Simulation summary

Q: What does RPBE on rescaled r2SCAN geometries give for an unsupported (112) film with a thickness of 1.09 nm, made of tetragonal Nb1 P1 in I4$_{1}$md, #109 (non-symmetric slab, 10 layers of atoms, niobium-terminated upper face decorated with ordered oxygen adatoms at an areal density of 3.4 nm⁻²) (remark: this method missed its lab check on elements' work functions)?
A: The average work function of the top and bottom surfaces is 4.46 eV.

Task: estimate the r2SCAN on r2SCAN+rVV10 geometries result for 2H-WS2 (P63/mmc) with Ti on 4.17% of the W sites (7.7×10²⁰ cm⁻³) (bulk layered crystal, periodic array of neutral dopants, at the undoped r2SCAN+rVV10 lattice, no spin-orbit coupling) (remark: not checked against measurements; its carriers just fill a band of the ordered array, and might be free in a random alloy).
Answer: energy of the lowest split conduction-band-edge level in the doped crystal relative to the undoped edge 0.030 eV, Bloch spectral weight of the lowest-lying level of the split CB edge 58 %, energy of the second-lowest split conduction-band-edge level in the doped crystal relative to the undoped edge 0.100 eV and CB-edge spectral weight in the 2nd-lowest split level 38 %

Task: estimate the HISS result for the V$_{\mathrm{Zn}}$–Al$_{\mathrm{Ga}}$ pair in monoclinic Ga1 In1 O4 Zn1 in P2/m, #10 (ordered cations, spin moment of 0 μB in the 0 charge state and 1 μB in the -1 charge state, with the 0 state in a metastable geometry) (remark: one charge is never the lowest (negative U); may be a broken-symmetry spin state; such values missed their lab check).
Answer: E$_{rel}$ (q = 0, from the q = -1 geometry) 1.15 eV and E$_{rel}$ (q = -1, from the q = 0 geometry) 1.57 eV

Q: What does DFT (r2SCAN) give for an unsupported (100) film with a thickness of 4.88 nm, made of cubic Al1 Pt1 in P2$_{1}$3, #198 (40 atomic layers, both surfaces Al/Pt-terminated and cleaved 0.92 Å above the next Al/Pt layer)?
A: The N(E$_{F}$) is 0.122 states/(eV atom).

Q: What does TASK on r2SCAN+rVV10 geometries give for a wurtzite Al$_{0.86}$Sc$_{0.14}$N(0001) capacitor with shorted WSi$_{2}$(110) electrodes (8 cation planes thick, ordered alloy with zigzag chains of the rarer cation, tetragonal WSi2 strained to fit the film, abrupt single-domain model) (remark: not checked against measurements; the electrode is strained by up to 7.7%; an electrode reconstructed)?
A: The out-of-plane electric field E$_{z}$ inside the film (negative if antiparallel to P) is 2.5 MV/cm.

Q: What does hybrid DFT (HSE06) give for the V$_{\mathrm{Mg}}$–Ga$_{\mathrm{Mg}}$ pair in rock-salt MgO (charge +1, spin 1, about C2v symmetry, nucleus: Mg with 6 O at 2.06 to 2.14 Å, 2.14 Å from the atom with the most spin, mean of 4 alike) (remark: the isotropic part lacks core polarization)?
A: The smallest-magnitude principal value of the ²⁵Mg hyperfine tensor is 0.83 MHz, the ²⁵Mg principal hyperfine coupling constant of intermediate magnitude is 1.15 MHz and the largest-magnitude principal value of the ²⁵Mg hyperfine tensor is 1.19 MHz.

Q: What does r2SCAN+rVV10 on rescaled rev-vdW-DF2 geometries give for atomic P on the N-terminated ε-TaN(10-11) surface (lowest-energy site at a coverage of 1.2 P/nm²) (remark: the same calculation in rev-vdW-DF2 missed its lab check on pure metals)?
A: The adsorption energy for PH$_{3}$(g) + * → P* + 3/2 H$_{2}$(g) (negative if exothermic) is -2.13 eV.

Q: What does transition-state theory on RPBE with PBEsol's prefactor give for a single Ti adatom at an A step (with a square microfacet) of Rh(111) (remark: the same calculation in r2SCAN+rVV10 missed its lab check on barriers)?
A: The hopping rate per path along the step edge, at its foot, at 25 °C is 110000 s⁻¹, the hopping rate per path along the step edge, at its foot, at 100 °C is 3.5e+06 s⁻¹, the hopping rate per path along the step edge, at its foot, at 250 °C is 1.9e+08 s⁻¹ and the hopping rate per path along the step edge, at its foot, at 400 °C is 1.7e+09 s⁻¹.

Q: What does r2SCAN molecular dynamics give for one impact of a neutral 50 eV Ar atom on H-terminated Si(111) with 5.2 H per nm² replaced by F (θ$_{i}$ = 0°, b = 1.28 Å from F at +1.6 Å and 1.25 Å from Si at −0.1 Å relative to the top, T$_{slab}$ = 0 K) (remark: one trajectory, not a mean)?
A: The maximum depth d$_{max}$ of Ar below the topmost host atom (negative above it) is 5.69 Å, the projectile–F d$_{min}$ over the whole run is 1.63 Å, the projectile–H d$_{min}$ over the whole run is 2.64 Å, the projectile–Si d$_{min}$ over the whole run is 1.64 Å, the highest recoil energy among the slab's silicon atoms is 8.06 eV and the highest recoil energy among the slab's fluorine atoms is 8.29 eV.

Q: What does DFT (r2SCAN) give for an N vacancy complexed with added chlorine near the interface of a Si$_{3}$N$_{4}$ film with its Si(001) substrate (0.1 Å from interface 1 on the Si side) (remark: one site in one model; not checked against measurements)?
A: The binding energy with respect to atomic Cl (positive = exothermic binding), q = +1 → +1 is 3.53 eV and the binding energy with respect to atomic Cl (positive = exothermic binding), q = -1 → -1 is 2.67 eV.

Q: What does HSE06 on r2SCAN geometries give for a Zn atom (bonded to 4 O; 2.93 Å from the defect) at interstitial H (charge -1; as a hydroxyl; nearest metals Zn at 2.5 Å, In at 2.8 Å, Zn at 2.9 Å, Zn at 3.1 Å and In at 3.1 Å) in amorphous In-Zn-O with In:Zn = 1:2 (remark: such values missed their lab check; a learned potential made the glass; it may ionize in a larger cell; metals trap two of the electrons, and in HSE06 such forms are almost never as stable as charge +1; the sign means little, as η is near 1)?
A: The C_Q(⁶⁷Zn) is 14.3 MHz.

Task: estimate the LAK ΔSCF on r2SCAN geometries result for an In atom (with a share of the trapped electrons; neighbours O at 2.05, 2.18, 2.50 and 2.50 Å; nearest metal In at 2.72 Å; 1.36 Å from the defect) at an O vacancy holding one H (charge -1; as H on metal; the missing O was bonded to 2 In and 2 Zn; nearest metals In at 1.4 Å, In at 2.3 Å, Zn at 2.4 Å, Zn at 3.1 Å and Zn at 3.1 Å) in amorphous indium gallium zinc oxide with an atomic ratio of In:Ga:Zn = 2:1:3 (remark: not checked against measurements; a learned potential made the glass; it may ionize in a larger cell; metals trap two of the electrons, and in HSE06 such forms are almost never as stable as charge +1; without the cell's charged background, about 0.2 eV higher per unit of positive charge).
Answer: In 3d XPS binding energy shift vs. the mean over In atoms in the defect-free film -0.58 eV